{"formula": "GaN:Sb (P63mc, [Sb] = 1.2×10²¹ cm⁻³, 2.78% of N sites)", "case": "periodically repeated neutral dopants, lattice constants fixed at the undoped r2SCAN values, no SOC", "xc": "HSE06 on r2SCAN geometries", "remark": "not checked against measurements", "calculated second-lowest gap impurity band, mean position relative to the valence band maximum [eV]": 1.00, "calculated bottom of impurity band 2 in the band gap, counted from lowest, above the valence-band edge [eV]": 0.85, "calculated top of the second-lowest impurity band in the gap above the valence band edge [eV]": 1.44, "filling of the second-lowest impurity band in the gap [%]": 100, "Sb weight of the second-lowest in-gap impurity band [%]": 39, "projection onto Sb's neighbours of the second-lowest in-gap impurity band [%]": 17}